DFT results

At the MACE-MPA-0 (machine-learned potential) level, FeNi4Al [C2/m] shows a formation energy per atom of -0.22 eV per atom.
According to r2SCAN, the Cu_{i}^× defect in GaAl4Sb5 [No. 82] (30 atoms/cell) (remark: doubtful: the moment doesn't fit the electron count, so bands are partly filled on this k-mesh) has a net spin magnetization integrated over the cell of 0.853 μ_B and a maximum spin magnetic moment on a single atom of 0.134 μ_B.
At the r2SCAN+D3(BJ) level, Au4Ag3Sn2 [No. 12] shows an average DOS within approximately ±0.2 eV of the Fermi level of 0.233 states/eV per atom.
At the r2SCAN level, the Ti_{Ta} defect in Ta3Ir [No. 223] (substitution level 1/24) shows a lattice parameter a of 5.139 Å, an average nearest-neighbor distance at the 14-coordinate dopant site of 2.977 Å and a relative change in volume per atom of -0.367 %.
According to PBEsol, a (100) film of Pt2Pd3Zn2 (about 13 Å thick (on the ordered crystal's own axes)) (remark: doubtful: the average over energy may be far from the value at the Fermi level itself, and can even change the other way) has an average DOS within approximately ±0.2 eV of the Fermi level of 0.806 states/eV per atom.
At the vdW-DF3-opt1 level, the W_{Hf} defect in CaHfCu4Al2 [No. 187] (substitution level 1/4) shows an average DOS within approximately ±0.4 eV of the Fermi level of 0.413 states/eV per atom.
According to r2SCAN, the (010) surface of Mg5Sn2 [Ibam] (14.1 Å film) has a work function of 3.74 eV.
According to PBEsol, the Ru_{Fe} defect (site 1 of 4) in Fe7Pt6Pd [No. 123] (7.14% Ru substitution) has an average DOS within approximately ±0.4 eV of the Fermi level of 0.804 states/eV per atom, a spin polarisation near the Fermi level of -27.57 %, a net spin magnetization integrated over the cell of 42.21 μ_B and a maximum spin magnetic moment on a single atom of 2.989 μ_B.
According to LDA, a 2D slab of Hf2S3Se [No. 6] (1-layer) has a computed band gap E_g of 0.85 eV.
At the GAM level, a (100)-oriented surface of Au6AgIn2 [No. 136] (17.8 Å thick layer) shows an average DOS within approximately ±0.2 eV of the Fermi level of 0.315 states/eV per atom.
At the PBEsol level, MnFe2CoNi6 [P21/m] shows an atomic volume of 10.8 Å³/atom.
At the r2SCANh level, Cs2MgCrH6 [No. 164] shows a computed band gap E_g of 1.64 eV.
At the PBEsol level, Si substituting for Ge in CaYAuGe [F-43m] (1 in 8) shows an average DOS within approximately ±0.4 eV of the Fermi level of 0.362 states/eV per atom.
At the PBEsol level, a (11-20)-oriented surface of CsLaTe2 [No. 166] (11.7 Å thick layer) shows a CBM depth below vacuum of 2.72 eV.
At the PBEsol+DMFT level, the Ag_{Ir} defect in Ti2CrIr [No. 225] (substitution level 1/8) shows a largest local d moment surviving at long times in the paramagnet of 0.651 μ_B and a maximum instantaneous local moment of a d shell of 2.042 μ_B.
At the PBEsol level, the W_{Pt} defect in orthorhombic PtSi (substitution level 1/16) shows a substitutional energy of 1.32 eV.
At the MACE-MPA-0 (machine-learned potential) level, Sc2ZrIn [No. 119] shows a lowest ω_opt(Γ) (< 0 if imaginary) of 95.45 cm⁻¹.
At the r2SCAN+rVV10 level, a neutral Te interstitial in TiMoSTe3 [P3m1] (54-atom cell) shows a maximum atomic displacement in the host lattice of 1.271 Å.
At the PBEsol level, the Co_{Sn}^× defect in SnCo3Ge2 [No. 191] (36 atoms/cell) shows an average DOS within approximately ±0.4 eV of the Fermi level of 0.683 states/eV per atom, a spin polarisation near the Fermi level of -7.95 %, a net spin magnetization integrated over the cell of 4.054 μ_B and a maximum spin magnetic moment on a single atom of 2.191 μ_B.
At the r2SCAN level, the (101) surface of La5PtZn4 [P4/mmm] (14.5 Å film) shows a computed band gap E_g of 0.00 eV.
At the r2SCAN+SOC level, a (11-20)-oriented surface of Nb2CuC MAX phase (6.2 Å thick layer) shows an average DOS within approximately ±0.2 eV of the Fermi level of 0.736 states/eV per atom.
According to LDA, a (10-11)-oriented surface of 4H-Ge (10.9 Å thick hydrogen-passivated film) has a VBM depth below vacuum of 4.52 eV.
At the r2SCAN level, La3Ni2N3SbP [No. 63] shows a mass density of 7.095 g/cm³, an average nearest-neighbor distance ⟨d_NN⟩ of 2.198 Å, a lattice parameter a of 5.714 Å, a b-axis lattice constant of 22.07 Å, a cell parameter along the c axis of 5.411 Å and an average distance from P to the nearest atom of 1.707 Å.
At the LDA level, In6Al5GeP10Sb2 [No. 8] (widely separated impurity pair) shows an average DOS within approximately ±0.4 eV of the Fermi level of 0.129 states/eV per atom.